Q: What does PBEsol give for PbCa2F6 (P-3m1)?
A: The electron effective mass m* is 0.73 mₑ.

Task: estimate the GFN1-xTB (tight binding) result for Mo$_{2}$W$_{2}$S$_{7}$Se (Pm) (remark: doubtful: it relaxed to a cell whose proportions differ from the given one's by over 8%).
Answer: electron effective mass m* 0.81 mₑ

Q: What does PBEsol give for In3AlO6 (Cm)?
A: The electron effective mass m* is 0.19 mₑ.

Task: estimate the optB88-vdW result for TiCl$_{4}$ (P2/c) (remark: doubtful).
Answer: electron effective mass m* 4.56 mₑ

Task: estimate the LDA (VWN) result for MoHfNa$_{2}$O$_{6}$ (R3) (remark: doubtful).
Answer: electron effective mass m* 0.57 mₑ

Task: estimate the PBEsol result for 27R-SiC (+0.5% (0001) biaxial strain).
Answer: electron effective mass m* 0.39 mₑ
In experiments on unstrained SiC (α, P63mc), the electron mass is 0.6 m_e (averaged effective mass).

Task: estimate the PBEsol result for GaCu$_{2}$ScO$_{4}$ (P$\bar{3}$m1).
Answer: electron effective mass m* 0.47 mₑ

Q: What does r²SCAN give for Sc$_{2}$ZnO$_{4}$ (Fd$\bar{3}$m)?
A: The electron effective mass m* is 0.47 mₑ.